Computed values

According to ωB97M-V//r2SCAN+rVV10, the etch step (*O)SiF3 + HF(g) → *OH + SiF4(g) (HF breaking the last Si-O back bond, with a neighbouring group of the surface as the proton's relay; once the site has reacted with 2 HF) on a-SiO₂ with 4.1 OH/nm² (Si site, starting bonds (Å): F 1.56, F 1.57, F 1.57, O 1.60, cell 1.45 nm²) (remark: r2SCAN+rVV10 missed its lab check on barriers; a lower path may exist; one patch of a glass that a learned potential made; one site of one small amorphous model; the surface is metastable, as it has a lower form) has an E(TS) − E(adsorbed state) of 0.91 eV, a TS energy relative to separated reactants of 0.33 eV and a backward barrier from the adsorbed product state of 0.79 eV. At the rev-vdW-DF2//r2SCAN+rVV10 level, the reaction AsH3(g) + Cl* → AsH2* + HCl(g) (exchange with a surface group; the two bonds swap partners) at a surface Si atom on Cl-passivated Si(001)-2×1 (2.36 nm² supercell) (remark: not checked against measurements) shows an E_act (adsorbed reactants → TS) of 1.07 eV, an ETS relative to the separated reactants of 0.94 eV and a backward activation energy from the adsorbed product complex of 0.48 eV.